alpha-alumina [R3̄c, #167], oxygen–hafnium defect pair (Oᵢ–Hf_Al), in the q = -1 charge state by r²SCAN (remark: such values missed their lab check) → initial-state O 1s binding-energy shift from the perfect crystal (one atom 4.6 Å from the defect's centre) -0.73 eV